Computed values

Task: estimate the GGA-PBEsol result for Pt2Co3 (P-3m1).
Answer: elastic constant C44 3.91 GPa and largest spin moment on one atom 1.910 μB

Q: What does SevenNet-l3i5 (machine-learned potential) give for tetragonal Au2GaSc3 (P4/mmm, no. 123)?
A: The elastic constant C44 is 31.35 GPa, the Poisson's ratio (Hill average) is 0.396, the longitudinal speed of sound in a polycrystal is 3.897 km/s, the transverse speed of sound in a polycrystal is 1.619 km/s and the elastic Debye temperature is 202.0 K.